At the r2SCAN level, IrFr$_{5}$O$_{6}$ (C2/m) shows a DOS at E$_{F}$ of 0.44 per eV per atom.

According to r2SCAN+rVV10, Sr4SbAs (P4/mmm) has a DOS at E$_{F}$ of 0.44 per eV per atom.

According to r2SCAN, RhNiLa$_{3}$ (C2/m) has a DOS at E$_{F}$ of 0.86 per eV per atom.

According to r2SCAN+rVV10, ZrScSr$_{2}$As$_{4}$ (P2/m) has a DOS at E$_{F}$ of 0.32 per eV per atom.